Q: What does detailed balance with unit sticking on rev-vdW-DF2 give for C₂H₆ on the Al-terminated (110) surface of Al₃Ti (remark: this method missed its lab check on binding energies)?
A: The lg(k_des/s⁻¹) at T = 200 °C is 11.9, the lg(k_des/s⁻¹) at T = 300 °C is 12.1 and the lg(k_des/s⁻¹) at T = 400 °C is 12.2.

Q: What does detailed balance with unit sticking on rev-vdW-DF2 give for adsorbed BH₂OC(CH₃)(CHC(CH₃)(O)) on Ni(111) (remark: this method missed its lab check on binding energies)?
A: The lg(k_des/s⁻¹) at T = 200 °C is 2.8, the lg(k_des/s⁻¹) at T = 300 °C is 5.7 and the lg(k_des/s⁻¹) at T = 400 °C is 7.6.

Q: What does detailed balance with unit sticking on rev-vdW-DF2 give for AlF₂I on the Al-terminated (110) surface of Al₃Ta (remark: this method missed its lab check on binding energies)?
A: The lg(k_des/s⁻¹) at T = 200 °C is -8.5, the lg(k_des/s⁻¹) at T = 300 °C is -4.0 and the lg(k_des/s⁻¹) at T = 400 °C is -0.8.

Task: estimate the detailed balance with unit sticking on r2SCAN+rVV10//rev-vdW-DF2 result for Ir(CH2CHCH2)3 adsorbed on Al/Ir-terminated IrAl(110) (remark: the same calculation in rev-vdW-DF2 missed its lab check on binding energies).
Answer: lg(k_des/s⁻¹) at T = 200 °C 8.3, lg(k_des/s⁻¹) at T = 300 °C 10.0 and lg(k_des/s⁻¹) at T = 400 °C 11.1

Task: estimate the detailed balance with unit sticking on r2SCAN+rVV10//rev-vdW-DF2 result for Al(CH₃)Cl₂ adsorbed on the Ru(0001) surface (remark: the same calculation in rev-vdW-DF2 missed its lab check on binding energies; a bond is so stretched that an adsorbate may be little more than its pieces; some starts fell apart, so it may be short-lived).
Answer: lg(k_des/s⁻¹) at T = 200 °C -12.4, lg(k_des/s⁻¹) at T = 300 °C -7.4 and lg(k_des/s⁻¹) at T = 400 °C -3.8

Q: What does detailed balance with unit sticking on RPBE//rev-vdW-DF2 give for the CO₂ adsorbate on a Ni/Si-terminated NiSi(010) slab (bulk axes b < a < c) (remark: the same calculation in rev-vdW-DF2 missed its lab check on binding energies)?
A: The lg(k_des/s⁻¹) at T = 200 °C is 12.2, the lg(k_des/s⁻¹) at T = 300 °C is 12.8 and the lg(k_des/s⁻¹) at T = 400 °C is 13.3.

Q: What does detailed balance with unit sticking on r2SCAN+rVV10//rev-vdW-DF2 give for CH2CHCCH adsorbed on Mo/Si-terminated tetragonal MoSi2(110) (remark: the same calculation in rev-vdW-DF2 missed its lab check on binding energies)?
A: The lg(k_des/s⁻¹) at T = 200 °C is -18.1, the lg(k_des/s⁻¹) at T = 300 °C is -11.5 and the lg(k_des/s⁻¹) at T = 400 °C is -6.8.

Task: estimate the detailed balance with unit sticking on RPBE//rev-vdW-DF2 result for RhF₅ adsorbed on the Rh(111) surface (remark: the same calculation in rev-vdW-DF2 missed its lab check on binding energies).
Answer: lg(k_des/s⁻¹) at T = 200 °C -15.3, lg(k_des/s⁻¹) at T = 300 °C -9.5 and lg(k_des/s⁻¹) at T = 400 °C -5.4

Task: estimate the detailed balance with unit sticking on optB88-vdW//rev-vdW-DF2 result for C₆H₆ adsorbed on the Mo(110) surface (remark: the same calculation in rev-vdW-DF2 missed its lab check on binding energies).
Answer: lg(k_des/s⁻¹) at T = 200 °C -8.3, lg(k_des/s⁻¹) at T = 300 °C -4.0 and lg(k_des/s⁻¹) at T = 400 °C -1.0

Task: estimate the detailed balance with unit sticking on optB88-vdW//rev-vdW-DF2 result for CH₂CNH on the Si-terminated (111) surface of CoSi₂ (remark: the same calculation in rev-vdW-DF2 missed its lab check on binding energies).
Answer: lg(k_des/s⁻¹) at T = 200 °C -3.0, lg(k_des/s⁻¹) at T = 300 °C 0.8 and lg(k_des/s⁻¹) at T = 400 °C 3.4

Task: estimate the detailed balance with unit sticking on r2SCAN+rVV10//rev-vdW-DF2 result for SiH₃F on Si-terminated RhSi(011) in the MnP structure, indexed with b < a < c (remark: the same calculation in rev-vdW-DF2 missed its lab check on binding energies; some starts fell apart, so it may be short-lived).
Answer: lg(k_des/s⁻¹) at T = 200 °C 7.4, lg(k_des/s⁻¹) at T = 300 °C 9.0 and lg(k_des/s⁻¹) at T = 400 °C 10.0

Q: What does detailed balance with unit sticking on r2SCAN+rVV10//rev-vdW-DF2 give for CH₃CHCH₂ adsorbed on the Cu(111) surface (remark: the same calculation in rev-vdW-DF2 missed its lab check on binding energies)?
A: The lg(k_des/s⁻¹) at T = 200 °C is 9.7, the lg(k_des/s⁻¹) at T = 300 °C is 10.8 and the lg(k_des/s⁻¹) at T = 400 °C is 11.5.

Q: What does detailed balance with unit sticking on optB88-vdW//rev-vdW-DF2 give for PF₃ adsorbate on Ru/Si-terminated RuSi(110) in the CsCl structure (remark: the same calculation in rev-vdW-DF2 missed its lab check on binding energies)?
A: The lg(k_des/s⁻¹) at T = 200 °C is 1.3, the lg(k_des/s⁻¹) at T = 300 °C is 3.9 and the lg(k_des/s⁻¹) at T = 400 °C is 5.7.

Q: What does detailed balance with unit sticking on optB88-vdW//rev-vdW-DF2 give for CH₃CH₂OH adsorbed on the Co(0001) surface (remark: the same calculation in rev-vdW-DF2 missed its lab check on binding energies)?
A: The lg(k_des/s⁻¹) at T = 200 °C is 9.4, the lg(k_des/s⁻¹) at T = 300 °C is 10.5 and the lg(k_des/s⁻¹) at T = 400 °C is 11.2.

Q: What does detailed balance with unit sticking on rev-vdW-DF2 give for NO on the Al-terminated (100) surface of RuAl (remark: this method missed its lab check on binding energies)?
A: The lg(k_des/s⁻¹) at T = 200 °C is -17.6, the lg(k_des/s⁻¹) at T = 300 °C is -11.6 and the lg(k_des/s⁻¹) at T = 400 °C is -7.3.

Q: What does detailed balance with unit sticking on rev-vdW-DF2 give for atomic Br adsorbed on Si-terminated ZrSi2(021) (axes c < a < b) (remark: this method missed its lab check on binding energies)?
A: The lg(k_des/s⁻¹) at T = 200 °C is -22.5, the lg(k_des/s⁻¹) at T = 300 °C is -16.1 and the lg(k_des/s⁻¹) at T = 400 °C is -11.6.